Computed values

- solid Sn(C10H22Se2)Cl4 (C10H22Se2 has SMILES CCCC[Se]CC[Se]CCCC), crystal of discrete molecules packed in C2/c, 2 f.u. in the primitive cell: rev-vdW-DF2 mean bond length ⟨d(Sn–Cl)⟩ 2.455 Å, mean bond length ⟨d(Sn–Se)⟩ 2.779 Å, shortest non-bonded Cl...H distance between molecules 2.71 Å, shortest non-bonded Cl...C distance between molecules 3.47 Å, shortest intermolecular hydrogen–hydrogen contact distance 2.38 Å, shortest non-bonded Sn...C distance between molecules 4.33 Å